DFT results

CaGd3Tb4N8 (I4/mmm) | r2SCAN | volume 15 Å³/atom
LiBaAl<sub>3</sub>N<sub>4</sub> (I4/m) | r2SCAN | volume 12 Å³/atom
Ge(SO<sub>4</sub>)(SeO<sub>3</sub>) (P-3) | r²SCAN+rVV10 | volume 12 Å³/atom
Mo<sub>6</sub>AlSi (Pm-3) | r2SCAN | volume 15 Å³/atom
ThNiCu (Pnma) | PBEsol | volume 17 Å³/atom
MgPd2Ga (I4/mmm) | r2SCAN | volume 15 Å³/atom
NaLi<sub>2</sub>Sb (Fm-3m) | HSE06 | volume 20 Å³/atom
Li<sub>3</sub>Ti<sub>3</sub>V<sub>5</sub>Co<sub>8</sub>Si<sub>8</sub> (Pmm2) | r2SCAN | volume 12 Å³/atom
SrCa<sub>2</sub>Sn<sub>2</sub>O<sub>7</sub> (Cmc2<sub>1</sub>) | r²SCAN+rVV10 | volume 13 Å³/atom
Hg<sub>2</sub>P<sub>2</sub>Se<sub>6</sub> (C2/c) | r²SCAN+U+rVV10 | volume 28 Å³/atom
MgHgS<sub>2</sub> (R-3m) | r2SCAN | volume 24 Å³/atom
ScMo<sub>2</sub>In<sub>2</sub>C<sub>2</sub> (P6<sub>3</sub>/mmc) | r2SCAN | volume 15 Å³/atom